First-principles data

formula  symmetry  system  method  remark  surface energy σ [J/m2]
Ba2Pd3PtTl2In2  P-4m2, #115  (111) surface plane  DFT-r2SCAN  -  0.76
CuBe3AlO5  R3m  (11-23) surface  DFT-r2SCAN  may be polar  1.81